Computed values

[RPBE//r2SCAN+rVV10] (101) face of α-cristobalite (SiO₂) bearing 4.9 single silanols (≡Si–OH) per square nanometre, reaction O-As(NMe2)2* + H2O → O-As(NMe2)(OH)* + HNMe2 (co-reactant's ligand exchange; following O-H* + As(NMe2)3 → O-As(NMe2)2* + HNMe2; the grafted As is bonded to one O of the surface), calculated in a cell of 1.63 square nanometers (remark: r2SCAN+rVV10 missed its lab check on barriers): barrier height ΔE‡ referenced to the adsorbed reactant state = 1.30 eV, ΔE‡ relative to separated reactants = 0.95 eV, E(TS) − E(adsorbed products) = 0.01 eV
[DFT (PBEsol)] Ag diffusion in Cu (bulk) (remark: the same calculation in r2SCAN missed its lab check): diffusion activation energy Q, including any defect formation = 1.92 eV
[HSE06 on r2SCAN+rVV10 geometries] wurtzite Al0.67Sc0.33N with Si on 8.33% of the cation sites and C on 8.33% of the anion sites, stress-free, one quasi-random Al28Sc16Si4C4N44 cell, lowest unconstrained path found for polarization reversal in 48 formula units: theoretical Eg (at the transition state) = 3.28 eV
[RPBE//r2SCAN+rVV10] pristine Pt(111) surface, reaction ZnEt* → Zn* + Et* (further dissociation; following ZnEt2 → ZnEt* + Et*; the grafted Zn is bonded to three Pt of the surface), cell cross-section 1.07 nm² parallel to the surface (remark: not checked against measurements; its electronic state is in doubt): reaction energy, E(products) − E(reactants) = 0.35 eV